With collision-limit rate theory on ωB97M-V//ωB97X-D3(BJ), we obtain for the vapor-phase ligand metathesis of Ga(C2H5)F2 with Zn(C2H5)2 giving Ga(C2H5)2F and Zn(C2H5)F (remark: not checked against measurements; no saddle was found, and the real rate may be far lower; the pair may be trapped as a complex) a base-10 logarithm of an upper bound on the probability of reaction per collision (300 °C, high-pressure limit) of -0.1 and a base-10 logarithm of an upper bound on the probability of reaction per collision (400 °C, high-pressure limit) of -0.1.

With collision-limit rate theory on ωB97M-V//ωB97X-D3(BJ), we obtain for the gas-phase protolysis Rh(hfac)(CO)2 + (CH3)3CNH2 → Rh((CH3)3CNH)(CO)2 + Hhfac (Hhfac: hexafluoroacetylacetone (enol), hfac: hexafluoroacetylacetonate) (remark: this method missed its lab check on rates; no saddle was found, and the real rate may be far lower) a base-10 logarithm of an upper bound on the probability of reaction per collision (100 °C, high-pressure limit) of -21.2, a base-10 logarithm of an upper bound on the probability of reaction per collision (200 °C, high-pressure limit) of -16.4, a base-10 logarithm of an upper bound on the probability of reaction per collision (300 °C, high-pressure limit) of -13.4 and a base-10 logarithm of an upper bound on the probability of reaction per collision (400 °C, high-pressure limit) of -11.2.

Calculations on the gas-phase protolysis GaF3 + HN(CH3)2 → Ga(N(CH3)2)F2 + HF with collision-limit rate theory on ωB97M-V//ωB97X-D3(BJ) (remark: this method missed its lab check on rates; no saddle was found, and the real rate may be far lower; the pair may be trapped as a complex) yield a base-10 logarithm of an upper bound on the probability of reaction per collision (100 °C, high-pressure limit) of -3.7, a base-10 logarithm of an upper bound on the probability of reaction per collision (200 °C, high-pressure limit) of -3.1, a base-10 logarithm of an upper bound on the probability of reaction per collision (300 °C, high-pressure limit) of -2.7 and a base-10 logarithm of an upper bound on the probability of reaction per collision (400 °C, high-pressure limit) of -2.4.

With collision-limit rate theory on ωB97M-V//ωB97X-D3(BJ), we obtain for the gas-phase ligand exchange Hf(CH3O)2(CH3)2 + Al(CH3)3 → Hf(CH3O)(CH3)3 + Al(CH3O)(CH3)2 (remark: not checked against measurements; no saddle was found, and the real rate may be far lower; the pair may be trapped as a complex) a base-10 logarithm of an upper bound on the probability of reaction per collision (100 °C, high-pressure limit) of -6.4, a base-10 logarithm of an upper bound on the probability of reaction per collision (200 °C, high-pressure limit) of -4.9, a base-10 logarithm of an upper bound on the probability of reaction per collision (300 °C, high-pressure limit) of -4.0 and a base-10 logarithm of an upper bound on the probability of reaction per collision (400 °C, high-pressure limit) of -3.3.

Calculations on the protonolysis reaction Rh(CH3O)Cl2(g) + CH3OH(g) → Rh(CH3O)2Cl(g) + HCl(g) with collision-limit rate theory on ωB97M-V//ωB97X-D3(BJ) (remark: this method missed its lab check on rates; no saddle was found, and the real rate may be far lower) yield a base-10 logarithm of an upper bound on the probability of reaction per collision (100 °C, high-pressure limit) of -5.2, a base-10 logarithm of an upper bound on the probability of reaction per collision (200 °C, high-pressure limit) of -4.4, a base-10 logarithm of an upper bound on the probability of reaction per collision (300 °C, high-pressure limit) of -3.9 and a base-10 logarithm of an upper bound on the probability of reaction per collision (400 °C, high-pressure limit) of -3.5.